Simulation summary

amorphous 37La$_2$O$_3$·43.8ZrO$_2$·19.2SiO$_2$ | r2SCAN with HSE06's shift (remark: a learned potential made the glass) | calculated Tauc gap: 5.38 eV | real part of the refractive index at 633 nm: 2.030
amorphous Ge$_{44}$Te$_{17}$S$_{39}$ | r2SCAN with HSE06's shift (remark: a learned potential made the glass; this method failed a lab check: Tauc gap, between like materials) | calculated Tauc gap: 0.924 eV